When Mn2AuHg intermetallic [Fm-3m] is calculated with DFT (r2SCAN), the density is 12.15 g/cm^3, the ΔE vs. competing phases is 112 meV/atom, the cohesive energy (E_coh) is 2.73 eV/atom and the DOS(EF) is 0.43 per eV per atom.
We ran vdW-DF-cx on CdI2-type germanium diiodide and found that its density is 5.19 g/cm^3 and its ΔE vs. competing phases is -130 meV/atom.
When KSb3O5 [P21/c] is calculated with DFT (r2SCAN), the density is 4.68 g/cm^3, the ΔE vs. competing phases is -9 meV/atom and the cohesive energy (E_coh) is 4.06 eV/atom. Measurements on it find a density of 4.84 g/cm³.
We ran r2SCAN+rVV10 on NaTlO (sodium thallium oxide) [P21/m] and found that its density is 7.07 g/cm^3 and its cohesive energy (E_coh) is 3.21 eV/atom.
We ran DFT (r2SCAN) on rhodium ditelluride [Pnnm] and found that its density is 8.22 g/cm^3, its ΔE vs. competing phases is 50 meV/atom, its cohesive energy (E_coh) is 3.75 eV/atom and its DOS(EF) is 0.75 per eV per atom. As measured, RhTe2 (pyrite, Pa-3) has a density of 8.89 g/cm³ (polycrystal, X-ray density from lattice parameter).
When MnPd3N (manganese palladium nitride) [Pm-3m] is calculated with DFT (r2SCAN), the density is 9.20 g/cm^3, the ΔE vs. competing phases is 317 meV/atom, the cohesive energy (E_coh) is 4.04 eV/atom and the DOS(EF) is 0.53 per eV per atom.
We ran DFT (r2SCAN) on phosphorus oxynitride [Ima2] and found that its density is 2.54 g/cm^3 and its cohesive energy (E_coh) is 4.92 eV/atom.
When SmCo2N2 (samarium cobalt nitride) [I4/mmm] is calculated with DFT (r2SCAN), the density is 8.55 g/cm^3, the ΔE vs. competing phases is 395 meV/atom and the DOS(EF) is 0.45 per eV per atom.
When Zr2Be3Si [P-6m2] is calculated with DFT (r2SCAN), the density is 4.70 g/cm^3, the ΔE vs. competing phases is 44 meV/atom and the DOS(EF) is 0.37 per eV per atom.
We ran r2SCAN+rVV10 on InSiSe3 [R-3] and found that its density is 5.05 g/cm^3, its ΔE vs. competing phases is -53 meV/atom and its cohesive energy (E_coh) is 3.73 eV/atom.
When K2Cd2SnAs [P4mm] is calculated with DFT (r2SCAN), the density is 4.62 g/cm^3, the ΔE vs. competing phases is 35 meV/atom, the cohesive energy (E_coh) is 2.04 eV/atom and the DOS(EF) is 0.17 per eV per atom.
We ran r2SCAN+rVV10 on lithium aluminum hydride [P21/c] and found that its density is 1.25 g/cm^3, its ΔE vs. competing phases is -8 meV/atom and its cohesive energy (E_coh) is 2.69 eV/atom. Experiment gives LiAlH4 (monoclinic, P21/c) a density of 0.917 g/cm³.
When Ge2P2Se6 [Pc] is calculated with r2SCAN+rVV10, the density is 4.44 g/cm^3, the ΔE vs. competing phases is 50 meV/atom and the cohesive energy (E_coh) is 3.31 eV/atom. In the lab, Ge2P2Se6 (amorphous) shows a density of 3.9 g/cm³ (glass).
When V2Re2NiBe7 intermetallic [P-3m1] is calculated with DFT (r2SCAN), the density is 8.37 g/cm^3, the cohesive energy (E_coh) is 5.03 eV/atom and the DOS(EF) is 0.49 per eV per atom.
When ordered Mg0.5Zn0.5Ir [Fm-3m] is calculated with DFT-PBEsol, the density is 14.13 g/cm^3 and the DOS(EF) is 0.91 per eV per atom.
When TcSi [P213] is calculated with DFT (r2SCAN), the density is 7.84 g/cm^3, the ΔE vs. competing phases is -17 meV/atom, the cohesive energy (E_coh) is 5.99 eV/atom and the DOS(EF) is 0.68 per eV per atom. When it is measured, the density is 7.848 g/cm³ (X-ray).
When MoSi2-type rhenium disilicide is calculated with DFT (r2SCAN), the density is 10.28 g/cm^3, the ΔE vs. competing phases is 234 meV/atom, the cohesive energy (E_coh) is 5.78 eV/atom and the DOS(EF) is 0.40 per eV per atom. Measurements on it find a density of 10.71 g/cm³ (tetragonal, MoSi2 type).
We ran DFT (r2SCAN) on CsBa3Ge4 [Pmm2] and found that its density is 4.98 g/cm^3, its ΔE vs. competing phases is 69 meV/atom, its cohesive energy (E_coh) is 3.34 eV/atom and its DOS(EF) is 0.34 per eV per atom.
We ran DFT (r2SCAN) on chalcopyrite CuBSe2 [I-42d] and found that its density is 5.71 g/cm^3, its ΔE vs. competing phases is 42 meV/atom and its cohesive energy (E_coh) is 3.97 eV/atom.
When CaAlNbO5 (calcium aluminum niobium oxide) [Cc] is calculated with DFT (r2SCAN), the density is 3.96 g/cm^3 and the cohesive energy (E_coh) is 6.50 eV/atom.
When CsBr2F [P4/mmm] is calculated with optB86b-vdW, the density is 3.96 g/cm^3 and the ΔE vs. competing phases is 1 meV/atom.
We ran DFT (r2SCAN) on Dy3BiGe3S12 [P1] and found that its density is 5.16 g/cm^3 and its ΔE vs. competing phases is 22 meV/atom.
When TbNi2In intermetallic [Fm-3m] is calculated with DFT (r2SCAN), the density is 9.63 g/cm^3, the ΔE vs. competing phases is 114 meV/atom and the DOS(EF) is 0.64 per eV per atom.
We ran DFT (r2SCAN) on K2(NO2)I [Cm] and found that its density is 2.58 g/cm^3, its ΔE vs. competing phases is 16 meV/atom and its cohesive energy (E_coh) is 3.44 eV/atom.